Sc2NbZn (P4/mmm) was studied in GGA-PBEsol (remark: without LO-TO splitting), where its top zone-centre optical mode equals 228 cm-1.
tetragonal HfNb2O4 (I4_1/amd) was studied in r²SCAN (remark: without LO-TO splitting), where its top zone-centre optical mode equals 687 cm-1.
Within r²SCAN, In2GaAs2Sb (Cm) (remark: without LO-TO splitting) is found to have a top zone-centre optical mode of 245 cm-1.
cubic TiPdZnAl (F-43m) was studied in HSE (remark: without LO-TO splitting), where its top zone-centre optical mode equals 261 cm-1.
Within r²SCAN+D3(BJ), rhombohedral LaH2Br (R-3m) (under 4.5 GPa pressure) (remark: without LO-TO splitting) is found to have a top zone-centre optical mode of 1179 cm-1.
tetragonal Ti3VIn2 (P4/mmm) (under 10 GPa pressure) was studied in GGA-PBEsol (remark: without LO-TO splitting), where its top zone-centre optical mode equals 308 cm-1.
rhombohedral LaNi2Mg (R-3m) was studied in GGA-PBEsol (remark: without LO-TO splitting), where its top zone-centre optical mode equals 327 cm-1.
Within PET-MAD-S 1.6 (machine-learned potential), Au3PSe4 (Pmn21) (remark: without LO-TO splitting) is found to have a top zone-centre optical mode of 373 cm-1.
PrNiSi2 (Amm2) was studied in MACE-MPA-0 (machine-learned potential) (remark: without LO-TO splitting), where its top zone-centre optical mode equals 474 cm-1.
cubic GdPdSb (F-43m) was studied in PET-OMat-S (machine-learned potential) (remark: without LO-TO splitting), where its top zone-centre optical mode equals 135 cm-1.
Within MACE-MPA-0 (machine-learned potential), monoclinic Y3Sc2InN6 (C2/m) (remark: without LO-TO splitting) is found to have a top zone-centre optical mode of 565 cm-1.
Within GGA-PBEsol, trigonal ordered Rb0.5K1.5NaAs (P3m1) (uniaxial strain ε = -1% along [11-20]) (remark: without LO-TO splitting) is found to have a top zone-centre optical mode of 165 cm-1.
Within GGA-PBEsol, trigonal BaCo2F6 (P-31m) (uniaxial strain ε = +0.8% along [11-20]) (remark: without LO-TO splitting) is found to have a top zone-centre optical mode of 444 cm-1.
rhombohedral KZn2BO3Cl2 (R32) ((0001) plane strained biaxially by -0.75%) was studied in GGA-PBEsol (remark: without LO-TO splitting), where its top zone-centre optical mode equals 1268 cm-1.
RbScS2 (P63/mmc) was studied in GGA-PBEsol (remark: without LO-TO splitting), where its top zone-centre optical mode equals 362 cm-1.
K5H4F (C2/m) was studied in PET-MAD-S 1.6 (machine-learned potential) (remark: without LO-TO splitting), where its top zone-centre optical mode equals 757 cm-1.